rVV10 predicts that Ge2As2Te5 [P-3m1] (-0.8% biaxial strain in the (10-10) plane) has a lowest zone-centre optic mode frequency (negative when imaginary) of -80.01 cm⁻¹.

vdW-DF3-opt2 predicts that monoclinic Sr2CaAu3Si6 [C2/m] has a calculated band-gap energy of 0.00 eV.

HSE06 gives monoclinic Mg3SOSe [Cc] a mean atomic volume of 19.3 Å³/atom.

r2SCAN gives rhombohedral KGeSb [R3m] a hole conductivity effective mass (directional harmonic mean) of 0.302 mₑ.

PBEsol predicts that cubic PdTl2F6 [Fm-3m] has a mean atomic volume of 17.2 Å³/atom.

HSE06+BSE predicts that monoclinic ScGaAl2N4 [Cm] (-2% uniaxial strain along [001]) has a refractive index at λ = 589 nm from the Bethe–Salpeter equation of 2.425.

PBEsol predicts that Sr2Cu3O5 [Cmmm] has a lowest zone-centre optic mode frequency (negative when imaginary) of 61.17 cm⁻¹.

HSE06 gives orthorhombic LuTaN2O [Pmc21] (remark: without LO-TO splitting) a maximum zone-center phonon frequency (no LO-TO splitting) of 949 cm⁻¹.

r2SCAN+D3(BJ) predicts that trigonal ZrTi2Se6 [P-3m1] (-3.6% uniaxial strain along [1-100], other dimensions held) has a mean NN distance of 2.566 Å, a minimum first-shell distance around Ti of 2.531 Å and a distance from Ti to its farthest first-shell neighbor of 2.560 Å.

DD-r2SCANH gives orthorhombic GaAlPSb [Pmc21] a calculated direct gap Eg,dir of 1.007 eV.

r2SCAN predicts that monoclinic Pb2HfGeN4 [Cm] has a lowest zone-centre optic mode frequency (negative when imaginary) of 58.57 cm⁻¹.

r2SCAN predicts that orthorhombic Ba4Li3AgAs4 [Imm2] (on the lattice of Ba4Li3AgP4) (remark: doubtful) has a relative permittivity εr (electronic contribution, averaged over directions) of 8.704 and a long-wavelength index of refraction (isotropic average) of 2.950.

HSE06 gives rhombohedral In4PAsSb2 [R3m] (at 0.5 GPa) a calculated band-gap energy of 0.00 eV.

r2SCAN+rVV10 predicts that VBrCl [P3m1] (remark: not the ground state) has a calculated band-gap energy of 2.15 eV.

r2SCAN+D3(BJ) predicts that Ti3Se5Te [P3m1] (on the lattice of Zr3Se5Te) has a mean NN distance of 2.628 Å and a mean distance d_avg of the 6 nearest atoms from the Ti site of 2.643 Å.

HSE06 predicts that triclinic CuGeF6 [P-1] has a mean atomic volume of 12.6 Å³/atom.